{"formula": "low-cristobalite SiO2 (101) facet terminated by single silanols at 4.9/nm²", "case": "O atom (in C4H11O2Si; bonded to C and Si; accepting an H bond from O) of the adsorbed product of the step O-Si(nPr)(OMe)2* + H2O → O-Si(nPr)(OH)(OMe)* + MeOH (earlier: Si(nPr)(OMe)3 binds at O-H and loses OMe as MeOH), θ = 0.61 nm⁻²", "xc": "HSE06 ΔSCF on r2SCAN+rVV10 geometries", "remark": "not checked against measurements; the product may have lower forms", "core-level O 1s binding-energy shift (relative to O bonded to C and Si in gaseous Si(nPr)(OMe)3) [eV]": 0.27}
{"formula": "underdense amorphous InGaZnO4 of density 5.53 g/cm³", "case": "Ga atom (bonded to 4 O; 3.09 Å from the defect) at an O vacancy holding one H (charge -1; as H on metal; the missing O was bonded to 2 In, 1 Ga and 1 Zn; nearest metals Zn at 1.6 Å, In at 2.0 Å, In at 2.7 Å, Ga at 3.3 Å and Zn at 3.4 Å)", "xc": "HSE06 on r2SCAN geometries", "remark": "such values missed their lab check; a learned potential made the glass; metals trap two of the electrons, and in HSE06 such forms are almost never as stable as charge +1; includes a lasting rearrangement of the glass", "quadrupole coupling C_Q of ⁷¹Ga [MHz]": 18.7}
{"formula": "surface-hydroxylated m-HfO2(-111) (2.3 OH_t and 2.3 OH_br per nm²)", "case": "surface Hf atom (bonded to 6 O, and to S of the adsorbate; 1.6 Å below the adsorbate-free surface's top heavy atom) beside intact adsorbed thiophene, θ = 0.76 nm⁻²", "xc": "r2SCAN on r2SCAN+rVV10 geometries", "Bader charge of Hf (ground state) [e]": 2.64, "Bader charge of Hf (with the core hole, counting its charge) [e]": 2.75}
{"formula": "zinc-blende GeSi", "sg": "F-43m", "case": "V on Si's site, ordered model, charge -1, 2 unpaired electrons", "xc": "hybrid DFT (HSE06)", "remark": "from a small supercell, whose images affect the defect strongly", "on-site force constant of V (in any direction) [eV/Å²]": 12.2}